4H-SiC, nearest-neighbor C_Si–Sc_Si pair, 4H polytype, charge 0, spin 1/2, on the hexagonal site of Si and the quasi-cubic site of Si, about Cs symmetry, nucleus: Si with 4 C at 1.87 to 1.89 Å, 1.87 Å from the atom with the most spin; DD-PBE0 on HSE06 geometries (remark: the isotropic part lacks core polarization); ²⁹Si a_iso 27.1 MHz; anisotropic part b of the silicon-29 hyperfine interaction (where A∥ = a + 2b) 0.54 MHz